DFT results

[HSE] NaAgI₆ [#2], -0.75% isotropic strain within the (001) plane: longest I bond length in the first coordination shell = 2.717 Å, strain perpendicular to the (001) plane = 0.925 %
[HSE] Fe5Ru4Si3 [Imm2]: atomic volume = 12.4 A^3/atom
[HSE] Hf₃Cr₂In₃ [#71], antiferromagnetic order between adjacent (001) planes: theoretical electronic band gap = 0.00 eV
[LAK] barium metatitanate [#156]: m_e* = 1.73 m₀; vs experiment: BaTiO3 (P4mm): electron mass = 6.5 m_e (n-type)
[LDA] Ti₃SSe₅ [#8]: atomic volume = 19.6 A^3/atom
[GGA-PBEsol] HfZr2Pd4As4 [Pm], +2.25% uniaxial strain along [001], other dimensions held (remark: doubtful: the average over energy may be far from the value at the Fermi level itself, and can even change the other way): average DOS within approximately ±0.4 eV of the Fermi level = 0.260 states/eV per atom
[r²SCAN+rVV10] TaV₂Ni₆Hg₃ [#65]: atomic volume = 13.8 A^3/atom
[GGA-PBEsol] half-Heusler TiCoAs: ΔH_f = -0.91 eV atom⁻¹